According to SevenNet-0 (machine-learned potential), Hf8C3N3 [C2/m] (C2/m order with 67% unlike pairs) has a formation energy of -1.22 eV/atom.
At the rSCAN level, monoclinic ordered ZnS₀.₇₅Se₀.₂₅ [Pm, no. 6] (remark: doubtful: it includes the strain energy of another functional's geometry) shows a formation energy of -0.96 eV/atom.
According to PET-OMat-S (machine-learned potential), tetragonal Ba₂CeMoS₆ [P4/mmm, no. 123] has a formation energy of -1.40 eV/atom.
According to PBEsol, monoclinic LuScTa₂O₈ [P2, no. 3] has a formation energy of -3.34 eV/atom.
At the SevenNet-0 (machine-learned potential) level, trigonal Ag₂H [P-3m1, no. 164] shows a formation energy of 0.13 eV/atom.
According to revTPSS, tetragonal Ge₄C [I-4m2, no. 119] has a formation energy of 0.40 eV/atom.
According to optB88-vdW, a nanosheet of TiSSe has a formation energy of -1.35 eV/atom.
According to WC, tetragonal Sr₂ScTaO₆ [P4/mmm, no. 123] (remark: doubtful: it includes the strain energy of another functional's geometry) has a formation energy of -3.46 eV/atom.
According to LDA, Si4GeSn3 [P2] has a formation energy of 0.13 eV/atom.
According to vdW-DF-cx, trigonal Sc₂Ge₂Te₅ [P-3m1, no. 164] (remark: doubtful: it includes the strain energy of another functional's geometry) has a formation energy of -0.73 eV/atom.
At the PBEsol level, monoclinic BAlAsSb [Pm, no. 6] shows a formation energy of 0.19 eV/atom.
According to vdW-DF-C09, WReS3Te [P21/m] has a formation energy of -0.65 eV/atom.
At the PBEsol level, tetragonal TaSbS₅ [I4mm, no. 107] shows a formation energy of -0.15 eV/atom.
According to LDA, trigonal TaHfCN [P3m1, no. 156] has a formation energy of -0.96 eV/atom.
According to PBEsol, trigonal ordered Hg₀.₅Zn₀.₅Se [P3m1, no. 156] (P3m1-type order, 12% pairs of dissimilar atoms) has a formation energy of -0.40 eV/atom.
According to MACE-MPA-0 (machine-learned potential), Zn2SeTe [P3m1] has a formation energy of -0.58 eV/atom.
At the r2SCAN level, monoclinic Cd₃ZnS₂Se₂ [Cm, no. 8] shows a formation energy of -0.79 eV/atom.
At the WC level, Sr2TiSnO6 [I4/m] (remark: doubtful: it includes the strain energy of another functional's geometry) shows a formation energy of -2.87 eV/atom.
According to PET-OMAD-S (machine-learned potential), trigonal WMoS₂Se₂ [P3m1, no. 156] (remark: doubtful: it includes the strain energy of another functional's geometry) has a formation energy of -0.78 eV/atom.
At the LDA level, Re5As4 [I4/m] (remark: doubtful: it includes the strain energy of another functional's geometry) shows a formation energy of 0.13 eV/atom.
At the PBE+D3(BJ) level, HfZrSnS6 [P3m1] shows a formation energy of -1.30 eV/atom.
At the PBE level, orthorhombic RuMoGe₂Si₂ [Amm2, no. 38] shows a formation energy of -0.15 eV/atom.
At the revTPSS level, monoclinic HgP₄ [P2₁/c, no. 14] (remark: doubtful: it includes the strain energy of another functional's geometry) shows a formation energy of 0.08 eV/atom.
According to PBEsol, monoclinic ZnVAsO₆ [Cm, no. 8] has a formation energy of -1.71 eV/atom.